| formula | space group | case | theory | remark | result |
|---|---|---|---|---|---|
| gas-phase reaction SiCl3(Me-amd) → SiCl2(Me-amd) + Cl | - | Me-amd: N,N'-dimethylacetamidinato | a collision-limit estimate on PBE0-D3(BJ) | not checked against measurements | upper bound on log10(k∞/s⁻¹) at 200 °C -30.6; upper bound on log10(k∞/s⁻¹) at 300 °C -22.2; upper bound on log10(k∞/s⁻¹) at 400 °C -16.3 |
| dissociative attachment process e + CF2Br2 → Br⁻ + CF2Br in the gas phase | - | - | CCSD(T)//ωB97X-D3(BJ) | not checked against measurements | minimum energy thermochemically required for the reaction at 0 K -0.54 eV |
| isolated neutral Mg–Ta atom pair | - | zero of energy at infinitely separated atoms, lowest electronic state obtained | scalar-relativistic LDA | not checked against measurements | potential energy of interaction with the atoms 0.25 Å apart 8321.6 eV; potential energy of interaction with the atoms 0.3 Å apart 5284.4 eV; potential energy of interaction with the atoms 0.35 Å apart 3511.1 eV; potential energy of interaction with the atoms 0.4 Å apart 2432.9 eV; potential energy of interaction with the atoms 0.45 Å apart 1736.8 eV; potential energy of interaction with the atoms 0.5 Å apart 1260.6 eV |
| CoSi2 | No. 225 | brittle cleavage parallel to the (311) crystallographic plane, cubic fluorite, opposite faces terminated by Co and Si respectively, layer spacing 0.40 Å at the cleavage plane | r2SCAN | may be of another magnetic state; r2SCAN probably overstates the clean faces' magnetism | unrelaxed separation energy at an opening displacement of 1.05 Å 2.664 J/m²; unrelaxed separation energy at an opening displacement of 1.4 Å 3.390 J/m²; unrelaxed separation energy at an opening displacement of 1.9 Å 4.056 J/m²; unrelaxed separation energy at an opening displacement of 2.6 Å 4.503 J/m²; unrelaxed separation energy at an opening displacement of 3.6 Å 4.746 J/m²; unrelaxed W_sep at large separation 4.848 J/m² |